First-principles data

## AuGaTeS [Cc]
Boltzmann equation in r²SCAN+rVV10 results
fractional contribution of intermode tunnelling to κph at T = 300 K from the phonon Boltzmann equation in r2SCAN: 10.81 %
lattice thermal conductivity anisotropy ratio κ_max/κ_min at 300 K (BTE, r2SCAN): 2.50
lowest principal lattice thermal conductivity at 300 K from the phonon Boltzmann equation with r2SCAN force constants: 0.45 W/m·K
mean phonon Γ/ω at 300 K (r2SCAN BTE): 7.95 %
average κL at 300 K (BTE, r2SCAN): 0.72 W/m·K

## In₂S₅Sr₂ [P-3m1]
Boltzmann equation in r²SCAN+rVV10 results
fractional contribution of intermode tunnelling to κph at T = 300 K from the phonon Boltzmann equation in r2SCAN: 2.10 %
κ_lat anisotropy (most conductive over least conductive direction) at T = 300 K in r2SCAN with a dispersion correction: 4.22
lowest principal lattice thermal conductivity at 300 K from the phonon Boltzmann equation with r2SCAN force constants: 1.69 W/m·K
mean relative phonon linewidth at 300 K (dispersion-corrected r2SCAN): 1.8 %
average κL at 300 K (BTE, r2SCAN): 5.33 W/m·K

## Ge₅Te₆ [R-3m]
Boltzmann equation in r²SCAN+rVV10 results
fractional contribution of intermode tunnelling to κph at T = 300 K from the phonon Boltzmann equation in r2SCAN: 16.96 %
mean relative phonon linewidth at 300 K (dispersion-corrected r2SCAN): 2.4 %

## cubic aluminium phosphide
Boltzmann equation in r²SCAN results
fractional contribution of intermode tunnelling to κph at T = 300 K from the phonon Boltzmann equation in r2SCAN: 0.43 %
lattice thermal conductivity anisotropy ratio κ_max/κ_min at 300 K (BTE, r2SCAN): 1.00
lowest principal lattice thermal conductivity at 300 K from the phonon Boltzmann equation with r2SCAN force constants: 106.58 W/m·K
mean phonon Γ/ω at 300 K (r2SCAN BTE): 0.28 %
directionally averaged lattice contribution to the thermal conductivity at 300 K (DFT, r2SCAN): 106.6 W/m·K
experimental value: thermal conductivity 0.9 W/(cm K) (zincblende)

## Ge₃Mg₂O₈ [C2/m]
Boltzmann equation in r²SCAN results
fractional contribution of intermode tunnelling to κph at T = 300 K from the phonon Boltzmann equation in r2SCAN: 2.52 %
lattice thermal conductivity anisotropy ratio κ_max/κ_min at 300 K (BTE, r2SCAN): 1.72
lowest principal lattice thermal conductivity at 300 K from the phonon Boltzmann equation with r2SCAN force constants: 14.27 W/m·K
mean relative phonon linewidth at 300 K (r2SCAN): 1.4 %
average κL at 300 K (BTE, r2SCAN): 19.14 W/m·K

## hafnium molybdate [C2/m]
Boltzmann equation in r²SCAN+rVV10 results
fractional contribution of intermode tunnelling to κph at T = 300 K from the phonon Boltzmann equation in r2SCAN: 17.25 %
lattice thermal conductivity anisotropy ratio κ_max/κ_min at 300 K (BTE, r2SCAN): 2.00
lowest principal lattice thermal conductivity at 300 K from the phonon Boltzmann equation with r2SCAN force constants: 1.53 W/m·K
mean phonon Γ/ω at 300 K (r2SCAN BTE): 4.39 %
mean phonon thermal conductivity κph at 300 K calculated using r2SCAN with van der Waals corrections: 2.25 W/m·K

## Cd2ZnTe3 [Cc]
Boltzmann equation in r²SCAN+rVV10 results
fractional contribution of intermode tunnelling to κph at T = 300 K from the phonon Boltzmann equation in r2SCAN: 3.04 %
lattice thermal conductivity anisotropy ratio κ_max/κ_min at 300 K (BTE, r2SCAN): 1.14
lowest principal lattice thermal conductivity at 300 K from the phonon Boltzmann equation with r2SCAN force constants: 3.78 W/m·K
mean phonon Γ/ω at 300 K (r2SCAN BTE): 1.87 %
mean phonon thermal conductivity κph at 300 K calculated using r2SCAN with van der Waals corrections: 3.97 W/m·K

## FeNbTe₃ [P2₁/m]
Boltzmann equation in r²SCAN+rVV10 results
fractional contribution of intermode tunnelling to κph at T = 300 K from the phonon Boltzmann equation in r2SCAN: 1.60 %
mean relative phonon linewidth at 300 K (dispersion-corrected r2SCAN): 1.2 %

## Ca3SbN [Pm-3m]
Boltzmann equation in r²SCAN+rVV10 results
fractional contribution of intermode tunnelling to κph at T = 300 K from the phonon Boltzmann equation in r2SCAN: 4.43 %
lattice thermal conductivity anisotropy ratio κ_max/κ_min at 300 K (BTE, r2SCAN): 1.00
lowest principal lattice thermal conductivity at 300 K from the phonon Boltzmann equation with r2SCAN force constants: 7.04 W/m·K
mean phonon Γ/ω at 300 K (r2SCAN BTE): 1.49 %
average κL at 300 K (BTE, r2SCAN): 7.04 W/m·K

## Al₂MoO₆ [P4₂/mnm]
Boltzmann equation in r²SCAN results
fractional contribution of intermode tunnelling to κph at T = 300 K from the phonon Boltzmann equation in r2SCAN: 6.84 %
lattice thermal conductivity anisotropy ratio κ_max/κ_min at 300 K (BTE, r2SCAN): 1.23
lowest principal lattice thermal conductivity at 300 K from the phonon Boltzmann equation with r2SCAN force constants: 9.79 W/m·K
mean phonon Γ/ω at 300 K (r2SCAN BTE): 2.13 %
directionally averaged lattice contribution to the thermal conductivity at 300 K (DFT, r2SCAN): 11.29 W/m·K

## AuBaO₂ [C2/m]
Boltzmann equation in r²SCAN results
fractional contribution of intermode tunnelling to κph at T = 300 K from the phonon Boltzmann equation in r2SCAN: 5.07 %
lattice thermal conductivity anisotropy ratio κ_max/κ_min at 300 K (BTE, r2SCAN): 2.02
lowest principal lattice thermal conductivity at 300 K from the phonon Boltzmann equation with r2SCAN force constants: 2.57 W/m·K
mean relative phonon linewidth at 300 K (r2SCAN): 3.2 %
directionally averaged lattice contribution to the thermal conductivity at 300 K (DFT, r2SCAN): 3.51 W/m·K

## AgInSe₄Si [I-4]
Boltzmann equation in r²SCAN+rVV10 results
fractional contribution of intermode tunnelling to κph at T = 300 K from the phonon Boltzmann equation in r2SCAN: 3.27 %
lattice thermal conductivity anisotropy ratio κ_max/κ_min at 300 K (BTE, r2SCAN): 1.12
lowest principal lattice thermal conductivity at 300 K from the phonon Boltzmann equation with r2SCAN force constants: 1.93 W/m·K
mean phonon Γ/ω at 300 K (r2SCAN BTE): 2.20 %
mean phonon thermal conductivity κph at 300 K calculated using r2SCAN with van der Waals corrections: 2.08 W/m·K

## antiperovskite lithium oxybromide [Pm-3m]
Boltzmann equation in r²SCAN results
fractional contribution of intermode tunnelling to κph at T = 300 K from the phonon Boltzmann equation in r2SCAN: 8.00 %
lattice thermal conductivity anisotropy ratio κ_max/κ_min at 300 K (BTE, r2SCAN): 1.00
lowest principal lattice thermal conductivity at 300 K from the phonon Boltzmann equation with r2SCAN force constants: 5.14 W/m·K
mean phonon Γ/ω at 300 K (r2SCAN BTE): 4.10 %
directionally averaged lattice contribution to the thermal conductivity at 300 K (DFT, r2SCAN): 5.14 W/m·K

## InAl2N3 [Cmc21]
Boltzmann equation in r²SCAN results
fractional contribution of intermode tunnelling to κph at T = 300 K from the phonon Boltzmann equation in r2SCAN: 0.27 %
lattice thermal conductivity anisotropy ratio κ_max/κ_min at 300 K (BTE, r2SCAN): 1.07
lowest principal lattice thermal conductivity at 300 K from the phonon Boltzmann equation with r2SCAN force constants: 61.09 W/m·K
mean phonon Γ/ω at 300 K (r2SCAN BTE): 0.36 %
directionally averaged lattice contribution to the thermal conductivity at 300 K (DFT, r2SCAN): 63.68 W/m·K

## CuGeInSe₄ [I-4]
Boltzmann equation in r²SCAN+rVV10 results
fractional contribution of intermode tunnelling to κph at T = 300 K from the phonon Boltzmann equation in r2SCAN: 1.35 %
lattice thermal conductivity anisotropy ratio κ_max/κ_min at 300 K (BTE, r2SCAN): 1.54
lowest principal lattice thermal conductivity at 300 K from the phonon Boltzmann equation with r2SCAN force constants: 4.00 W/m·K
mean phonon Γ/ω at 300 K (r2SCAN BTE): 1.38 %
mean phonon thermal conductivity κph at 300 K calculated using r2SCAN with van der Waals corrections: 4.7 W/m·K

## GaNO₂Zn₂ [Cmc2₁]
Boltzmann equation in r²SCAN results
fractional contribution of intermode tunnelling to κph at T = 300 K from the phonon Boltzmann equation in r2SCAN: 0.66 %
lattice thermal conductivity anisotropy ratio κ_max/κ_min at 300 K (BTE, r2SCAN): 1.21
lowest principal lattice thermal conductivity at 300 K from the phonon Boltzmann equation with r2SCAN force constants: 33.18 W/m·K
mean phonon Γ/ω at 300 K (r2SCAN BTE): 1.01 %
average κL at 300 K (BTE, r2SCAN): 36.92 W/m·K